Calculated properties

Crystal & Space group & Case & Functional & Remark & Result \\
\hline
Ga₇P₄As₃ & Cm & substitutional mercury on the gallium site (site 7 of 7), 1 in 14 & revTPSS & doubtful: it includes the strain energy of another functional's geometry & ΔE_sub 1.82 eV \\
Cd₂OS & I4̄2d & (110) facet, 7.7 Å film & MS2 & - & electron affinity (EA) 4.64 eV \\